compound; space group; case; method; result; measured
Hg-1223 (Ba2Ca2Cu3HgO8); -; -; r2SCAN; "density 6.11 g/cc; formation energy with respect to competing phases 3 meV per atom; cohesive energy of the solid 4.61 eV per atom; DOS at the Fermi level 0.02 per eV per atom"; -
GaSiO3; P1, #1; -; r2SCAN+rVV10; "density 3.35 g/cc; formation energy with respect to competing phases 121 meV per atom; cohesive energy of the solid 5.71 eV per atom"; -
ZnAl2SiN4; I-42m, #121; -; r2SCAN+rVV10; "density 4.11 g/cc; formation energy with respect to competing phases 8 meV per atom; cohesive energy of the solid 5.49 eV per atom"; -
RaMn2As2; I4/mmm, #139; -; r2SCAN; "density 6.62 g/cc; formation energy with respect to competing phases -194 meV per atom; cohesive energy of the solid 3.68 eV per atom"; -
NbIr3; Pm-3m; -; r2SCAN; "density 18.75 g/cc; formation energy with respect to competing phases 9 meV per atom; cohesive energy of the solid 7.63 eV per atom; DOS at the Fermi level 0.31 per eV per atom"; density = 18.8 g/cm³ (L12)
defect chalcopyrite HgGa2Te4; -; -; r2SCAN; "density 6.17 g/cc; formation energy with respect to competing phases -20 meV per atom; cohesive energy of the solid 2.55 eV per atom"; density = 6.42 g/cm³ (tetragonal defect chalcopyrite type, directly measured density)
V20Si4C7P; Cmm2, #35; -; r2SCAN; "density 5.96 g/cc; formation energy with respect to competing phases 43 meV per atom; cohesive energy of the solid 5.89 eV per atom; DOS at the Fermi level 0.41 per eV per atom"; -
Ti5NbC3; C2/m, #12; -; r2SCAN; "density 5.09 g/cc; formation energy with respect to competing phases 63 meV per atom; cohesive energy of the solid 6.54 eV per atom; DOS at the Fermi level 0.76 per eV per atom"; -
KNaS3; Cmc2_1, #36; -; r2SCAN+rVV10; "density 2.13 g/cc; formation energy with respect to competing phases 13 meV per atom; cohesive energy of the solid 3.15 eV per atom"; -
NaBaCa; Imma, #74; -; r2SCAN+rVV10; "density 2.26 g/cc; formation energy with respect to competing phases 34 meV per atom; cohesive energy of the solid 1.84 eV per atom; DOS at the Fermi level 0.73 per eV per atom"; -
Bi2OSe2; C2/m, #12; -; r2SCAN+D4; "density 7.69 g/cc; formation energy with respect to competing phases 50 meV per atom"; -
AgZnInTe3; Cm, #8; -; r2SCAN; "density 5.77 g/cc; formation energy with respect to competing phases 15 meV per atom; cohesive energy of the solid 2.68 eV per atom"; -
GdZn; Pm-3m; -; r2SCAN; "density 8.03 g/cc; formation energy with respect to competing phases -12 meV per atom; cohesive energy of the solid 3.09 eV per atom; DOS at the Fermi level 0.61 per eV per atom"; density = 7.923 g/cm³ (CsCl type, powder, 302 K, X-ray diffraction)
Mn3Ni12Cu; P4/mmm, #123; -; r2SCAN; "density 8.77 g/cc; formation energy with respect to competing phases 17 meV per atom; cohesive energy of the solid 4.46 eV per atom; DOS at the Fermi level 0.62 per eV per atom"; -
KBa2Pt; P-3m1; -; r2SCAN+rVV10; "density 4.10 g/cc; formation energy with respect to competing phases 8 meV per atom; cohesive energy of the solid 3.35 eV per atom; DOS at the Fermi level 0.58 per eV per atom"; -
Sc7In8HfSe16; C2/m; -; HSEsol; "density 5.60 g/cc; formation energy with respect to competing phases 67 meV per atom"; -
Y3AsTe2; I4/mmm, #139; -; r2SCAN; "density 5.92 g/cc; formation energy with respect to competing phases 40 meV per atom; cohesive energy of the solid 4.95 eV per atom; DOS at the Fermi level 0.34 per eV per atom"; -
Y4Ni3Bi8; P-42m, #111; -; r2SCAN+rVV10; "density 9.74 g/cc; formation energy with respect to competing phases 31 meV per atom; cohesive energy of the solid 4.08 eV per atom; DOS at the Fermi level 0.43 per eV per atom"; -
Mg3ZnTe4; Pmn21; -; r2SCAN; "density 4.14 g/cc; formation energy with respect to competing phases 12 meV per atom; cohesive energy of the solid 2.89 eV per atom"; -
Zr7GaC8; Fm-3m, #225; ISPIN = 1; r2SCAN; "density 6.48 g/cc; cohesive energy of the solid 7.10 eV per atom; DOS at the Fermi level 0.339 per eV per atom"; -
ScHf2N3; P-3m1, #164; -; PBEsol; "density 10.87 g/cc; formation energy with respect to competing phases 9 meV per atom; DOS at the Fermi level 0.25 per eV per atom"; -
KAlTe2; I4/mcm, #140; -; r2SCAN+rVV10; "density 4.21 g/cc; formation energy with respect to competing phases -84 meV per atom; cohesive energy of the solid 3.37 eV per atom"; -
ScGe2; Cmcm, #63; -; PBEsol; "density 5.92 g/cc; formation energy with respect to competing phases -35 meV per atom; DOS at the Fermi level 0.37 per eV per atom"; -
rock-salt NbC; Fm-3m, #225; -; r2SCAN; "density 7.74 g/cc; formation energy with respect to competing phases 5 meV per atom; cohesive energy of the solid 7.66 eV per atom; DOS at the Fermi level 0.35 per eV per atom"; density = 7.82 g/cm³ (cubic, theoretical (fully dense)), cohesive energy = 8.16 eV per atom (NaCl type)